First-principles data

1. Cu in Fm-3m, V-N pair (V on Cu's site and interstitial N), 108-site supercell: RPBE on rescaled r2SCAN geometries (remark: not checked against measurements) binding energy of the lowest-energy configuration found (positive = attractive) 1.471 eV
2. one B atom on suspended 1H-WSe$_2$ monolayer with a closest-spaced top–bottom pair of Se vacancies: rev-vdW-DF2 on r2SCAN+rVV10 geometries (remark: barely checked against measurements) E$_{ads}$ at the preferred site (vs. isolated atom, > 0 if bound) 5.51 eV, deepest-site energy referenced to an adatom on the defect-free sheet -3.41 eV
3. one Al atom on free-standing pristine monolayer 1H-WSe2, at 6% biaxial tension: HSE06+rVV10 on r2SCAN+rVV10 geometries (remark: the same calculation in r2SCAN+rVV10 missed its lab check; at its deepest site the atom has taken the place of one W, which it pushed off) E$_{bind}$ at the most favourable binding site, free-atom reference, positive when bound 3.31 eV
4. nickel silicide NiSi in Pnma, pair of substitutional Ge on the Si site and off-centre substitutional O on the Ni site, MnP-type, 96-site supercell, pair separation 4.56 Å, lattice-site separation 3.48 Å, no common host neighbors, O coordinated by 3 Si: PBEsol on rescaled r2SCAN geometries (remark: not checked against measurements; may include binding to the vacancy beside O) binding energy (positive for attraction) -0.018 eV
5. W in Im-3m, O-O pair (interstitial O), 108-site supercell, 2.19 Å apart, sharing 2 host neighbours, each O beside 4 W: PBEsol on rescaled r2SCAN geometries (remark: not checked against measurements; the interaction reaches far, so further shells and periodic images may matter) binding energy (positive for attraction) 1.016 eV
6. one Nb atom on free-standing monolayer h-BN with a 21.8° tilt boundary of pentagons and heptagons, with N-N bonds: HSE06+rVV10 on r2SCAN+rVV10 geometries (remark: the same calculation in r2SCAN+rVV10 missed its lab check) E$_{bind}$ at the most favourable binding site, free-atom reference, positive when bound 3.06 eV, energy relative to an adatom on the pristine sheet at its deepest site -2.14 eV
7. one Re atom on free-standing graphene with a divacancy whose 4 rim atoms are replaced by N and O in turn: RPBE on r2SCAN+rVV10 geometries (remark: the same calculation in r2SCAN+rVV10 missed its lab check; a lower state that displaces an atom of the sheet isn't counted) E$_{bind}$ at the most favourable binding site, free-atom reference, positive when bound 3.38 eV, energy relative to an adatom on the pristine sheet at its deepest site -3.93 eV
8. Ir in Fm$\bar{3}$m, defect pair of copper and off-center oxygen, each replacing one iridium atom,, supercell of 108 sites, pair distance 4.85 Å, ideal sites 4.72 Å apart, no shared host neighbours, O with 3 neighbouring Ir: RPBE on rescaled r2SCAN geometries (remark: the same calculation in r2SCAN missed its lab check on indium's pairs in Cu and Ag; may include binding to the vacancy beside O) binding energy (positive for attraction) 0.033 eV
9. one Re atom on free-standing monolayer 1H-MoS2 with Nb in place of one Mo: HSE06+rVV10 on r2SCAN+rVV10 geometries (remark: the same calculation in r2SCAN+rVV10 missed its lab check; a lower state that displaces an atom of the sheet isn't counted) E$_{bind}$ at the most favourable binding site, free-atom reference, positive when bound 3.50 eV, energy relative to an adatom on the pristine sheet at its deepest site -2.18 eV
10. single Cr atom on unsupported pristine monolayer hexagonal BN at 2% equibiaxial tensile strain: HSE06+rVV10 on r2SCAN+rVV10 geometries (remark: the same calculation in r2SCAN+rVV10 missed its lab check) E$_{bind}$ at the most favourable binding site, free-atom reference, positive when bound 0.20 eV, transition-state energy relative to the isolated atom, for passage through the sheet 5.78 eV
11. Rh in Fm-3m, Cu-N pair (Cu on Rh's site and interstitial N), 108-site supercell, 4.26 Å apart, sharing 1 host neighbour, N beside 6 Rh: RPBE on rescaled r2SCAN geometries (remark: not checked against measurements) binding energy (positive for attraction) 0.030 eV
12. Ni-Al compound NiAl in Pm$\bar{3}$m, defect pair of chlorine and off-center oxygen, each replacing one nickel atom,, CsCl-type structure, 108-site supercell, pair separation 5.19 Å, lattice-site separation 4.05 Å, no shared host neighbors, O coordinated by 4 Al and 1 Ni: RPBE on rescaled r2SCAN geometries (remark: not checked against measurements; may include binding to the vacancy beside O; the interaction reaches far, so further shells and periodic images may matter) binding energy (positive for attraction) 0.041 eV
13. Y/1T-TiS$_2$ monolayer with one upper-face S monovacancy (one Y atom, no substrate): HSE06+rVV10 on r2SCAN+rVV10 geometries (remark: the same calculation in r2SCAN+rVV10 missed its lab check) E$_{bind}$ at the most favourable binding site, free-atom reference, positive when bound 6.09 eV, transition-state energy relative to the isolated atom, for passage through the sheet -4.24 eV, energy relative to an adatom on the pristine sheet at its deepest site 0.09 eV, saddle-point energy for permeation through the sheet, relative to an adatom on the pristine sheet 1.94 eV
14. one H atom on freestanding h-BN monolayer with a 6-atom vacancy cluster (one hexagon): RPBE-D3(0) on r2SCAN+rVV10 geometries (remark: barely checked against measurements) E$_{ads}$ at the preferred site (vs. isolated atom, > 0 if bound) 3.49 eV, E(adsorbed) − E(sheet) − ½E(H$_2$), deepest site -1.21 eV, deepest-site energy referenced to an adatom on the defect-free sheet -3.44 eV
15. single In adatom on suspended graphene with one C vacancy, biaxially stretched by 4%: RPBE on r2SCAN+rVV10 geometries (remark: the same calculation in r2SCAN+rVV10 missed its lab check) E$_{bind}$ at the most favourable binding site, free-atom reference, positive when bound 2.38 eV, transition-state energy relative to the isolated atom, for passage through the sheet -0.39 eV, energy relative to an adatom on the pristine sheet at its deepest site -1.65 eV, saddle-point energy for permeation through the sheet, relative to an adatom on the pristine sheet 0.33 eV
16. one N atom on free-standing graphene with a trivacancy: RPBE-D3(0) on r2SCAN+rVV10 geometries (remark: barely checked against measurements) E$_{ads}$ at the preferred site (vs. isolated atom, > 0 if bound) 7.82 eV, E(adsorbed) − E(sheet) − ½E(N$_2$), deepest site -2.79 eV, deepest-site energy referenced to an adatom on the defect-free sheet -7.17 eV
17. Mo in Im$\bar{3}$m, B_i-H_i defect pair, periodic simulation cell of 108 sites: DFT-r2SCAN (remark: not checked against measurements) binding energy of the lowest-energy configuration found (positive = attractive) 0.082 eV
18. single Cd adatom on free-standing graphene containing a reconstructed V2(555-777) divacancy: rev-vdW-DF2 on r2SCAN+rVV10 geometries (remark: the same calculation in r2SCAN+rVV10 missed its lab check) E$_{bind}$ at the most favourable binding site, free-atom reference, positive when bound 0.14 eV, transition-state energy relative to the isolated atom, for passage through the sheet 7.13 eV, energy relative to an adatom on the pristine sheet at its deepest site 0.00 eV, saddle-point energy for permeation through the sheet, relative to an adatom on the pristine sheet 7.27 eV
19. one Br atom on freestanding h-BN monolayer with a 6-atom vacancy cluster (one hexagon): HSE06-D3(BJ) on r2SCAN+rVV10 geometries (remark: barely checked against measurements) E$_{ads}$ at the preferred site (vs. isolated atom, > 0 if bound) 3.37 eV, E(adsorbed) − E(sheet) − ½E(Br$_2$), deepest site -2.22 eV, deepest-site energy referenced to an adatom on the defect-free sheet -2.94 eV
20. one Y atom on free-standing monolayer InSe with one Se vacancy in the upper face: RPBE on r2SCAN+rVV10 geometries (remark: the same calculation in r2SCAN+rVV10 missed its lab check; a lower state that displaces an atom of the sheet isn't counted) E$_{bind}$ at the most favourable binding site, free-atom reference, positive when bound 3.30 eV, energy relative to an adatom on the pristine sheet at its deepest site -0.27 eV
21. one Cl atom on free-standing monolayer h-BN with a single B vacancy whose 3 rim atoms are replaced by O: rev-vdW-DF2 on r2SCAN+rVV10 geometries (remark: barely checked against measurements) E$_{ads}$ at the preferred site (vs. isolated atom, > 0 if bound) 0.73 eV, E(adsorbed) − E(sheet) − ½E(Cl$_2$), deepest site 0.69 eV, deepest-site energy referenced to an adatom on the defect-free sheet 0.01 eV
22. single Sr atom on freestanding h-BN monolayer with a 21.8° tilt grain boundary of pentagon-heptagon (5-7) pairs containing N-N bonds: rev-vdW-DF2 on r2SCAN+rVV10 geometries (remark: the same calculation in r2SCAN+rVV10 missed its lab check) E$_{bind}$ at the most favourable binding site, free-atom reference, positive when bound 1.73 eV, transition-state energy relative to the isolated atom, for passage through the sheet 3.46 eV, energy relative to an adatom on the pristine sheet at its deepest site -1.51 eV, saddle-point energy for permeation through the sheet, relative to an adatom on the pristine sheet 3.68 eV
23. Ru in P6$_3$/mmc, defect pair of aluminum and off-center fluorine, each replacing one ruthenium atom,, cell with 96 lattice sites, actual separation 3.46 Å, nominal site separation 3.79 Å, 2 bridging host atoms, F 3-fold coordinated to Ru: RPBE on rescaled r2SCAN geometries (remark: the same calculation in r2SCAN missed its lab check on indium's pairs in Cu and Ag; may include binding to the vacancy beside F; the interaction reaches far, so further shells and periodic images may matter) binding energy (positive for attraction) -0.043 eV
24. Cu-Al compound CuAl$_2$ in I4/mcm, C_i-F_i defect pair, θ phase, 96-site supercell, C–F distance 3.10 Å, no common host neighbours, C coordinated by 4 Al and F by 2 Al: DFT-r2SCAN (remark: not checked against measurements; the interaction reaches far, so further shells and periodic images may matter) binding energy (positive for attraction) 0.280 eV
25. single Ga atom on freestanding 1H-WS$_2$ monolayer with two adjacent S column vacancies (four S atoms missing): RPBE on r2SCAN+rVV10 geometries (remark: the same calculation in r2SCAN+rVV10 missed its lab check) E$_{bind}$ at the most favourable binding site, free-atom reference, positive when bound 1.95 eV, transition-state energy relative to the isolated atom, for passage through the sheet 0.59 eV, energy relative to an adatom on the pristine sheet at its deepest site -1.65 eV, saddle-point energy for permeation through the sheet, relative to an adatom on the pristine sheet 0.89 eV
26. one Si atom on free-standing graphene with a divacancy whose 4 rim atoms are replaced by N: RPBE-D3(0) on r2SCAN+rVV10 geometries (remark: barely checked against measurements) E$_{ads}$ at the preferred site (vs. isolated atom, > 0 if bound) 5.98 eV, deepest-site energy referenced to an adatom on the defect-free sheet -5.55 eV
27. RuAl in Pm-3m, H-O pair (interstitial H and interstitial O), CsCl type structure, 108-site supercell: PBEsol on rescaled r2SCAN geometries (remark: not checked against measurements) binding energy of the lowest-energy configuration found (positive = attractive) 0.015 eV
28. Cd/1T-HfSe$_2$ monolayer with one upper-face Se monovacancy (one Cd atom, no substrate): rev-vdW-DF2 on r2SCAN+rVV10 geometries (remark: the same calculation in r2SCAN+rVV10 missed its lab check) E$_{bind}$ at the most favourable binding site, free-atom reference, positive when bound 1.05 eV, transition-state energy relative to the isolated atom, for passage through the sheet 1.87 eV, energy relative to an adatom on the pristine sheet at its deepest site -0.87 eV, saddle-point energy for permeation through the sheet, relative to an adatom on the pristine sheet 2.05 eV
29. single Y atom on freestanding pristine monolayer 1T-PtS$_2$: RPBE on r2SCAN+rVV10 geometries (remark: the same calculation in r2SCAN+rVV10 missed its lab check; at its deepest site the atom has taken the place of one Pt, which it pushed off) E$_{bind}$ at the most favourable binding site, free-atom reference, positive when bound 5.38 eV
30. one Cd atom on a free-standing 1H-WSe$_2$ sheet with a WSe3 vacancy complex cut from the top side, three Se neighbours of the missing W being absent: rev-vdW-DF2 on r2SCAN+rVV10 geometries (remark: the same calculation in r2SCAN+rVV10 missed its lab check) E$_{bind}$ at the most favourable binding site, free-atom reference, positive when bound 0.82 eV, transition-state energy relative to the isolated atom, for passage through the sheet -0.35 eV, energy relative to an adatom on the pristine sheet at its deepest site -0.66 eV, saddle-point energy for permeation through the sheet, relative to an adatom on the pristine sheet -0.19 eV
31. one Ti atom on substrate-free monolayer 1H-MoTe$_2$ with an isolated O_Te point defect in the top Te sublayer: r2SCAN+rVV10 (remark: this method missed its lab check; at its deepest site the atom has taken the place of one Mo, which it pushed off) E$_{bind}$ at the most favourable binding site, free-atom reference, positive when bound 5.19 eV, energy at the most stable site relative to bulk Ti -0.32 eV, energy relative to an adatom on the pristine sheet at its deepest site -3.37 eV
32. one Nb atom on free-standing monolayer 1T-SnS2 with one S vacancy in the upper face: RPBE on r2SCAN+rVV10 geometries (remark: the same calculation in r2SCAN+rVV10 missed its lab check) E$_{bind}$ at the most favourable binding site, free-atom reference, positive when bound 7.74 eV, energy relative to an adatom on the pristine sheet at its deepest site -2.58 eV